First-principles data

formula; system; method; remark; log10(rate on TiN(100) / rate on SiO2) at 250 °C; log10(rate on TiN(100) / rate on SiO2) at 350 °C
bare TiN(100) versus amorphous SiO2 with 4.1 OH per nm²; "initial uptake of Mo(C6H6)2 after the inhibitor bis(dimethylamino)dimethylsilane (100 Pa; a full layer wherever it stays), precursor at 10 Pa"; transition-state theory on optB88-vdW//r2SCAN+rVV10 (no better than guessing on published processes); "r2SCAN+rVV10 missed its lab check on sticking probabilities; first steps on ideal surfaces, not a film's selectivity; one patch of a glass that a learned potential made; the slab has a lower form; this approach missed its lab check on selectivity; uptake on SiO2 is rough; uptake on TiN(100) is rough"; 3.4; 9.6